DFT results

crystal & method & remark & energy change on moving from the terrace to the foot of the step [eV] \\
\hline
single Cu adatom at an Ti-substituted B-type step of Cu(111), with every second edge atom replaced by Ti & r2SCAN+rVV10 & the slab's magnetism may be an artefact; the added element's arrangement is assumed & -0.786 \\